According to HSE06 on r2SCAN geometries, a Ga atom (bonded to 4 O; to 5 O without the defect; 2.29 Å from the defect) at an O vacancy (charge +2; the missing O was bonded to 1 In, 1 Ga and 1 Zn; nearest metals Zn at 2.0 Å, Ga at 2.3 Å, In at 2.5 Å, Ga at 3.1 Å and Ga at 3.3 Å) in amorphous InGaZnO4 (a-InGaZnO4) (remark: such values missed their lab check; a learned potential made the glass) has a ⁷¹Ga quadrupolar coupling constant C_Q of 11.5 MHz.
At the r2SCAN with semicore states level, a Ga atom (bonded to 5 O at 1.90 to 1.97 Å) in amorphous Ga2O3 (defect-free, quenched sample 4) (remark: such values missed their lab check; a learned potential made the glass) shows a ⁷¹Ga quadrupolar coupling constant C_Q of -16.1 MHz.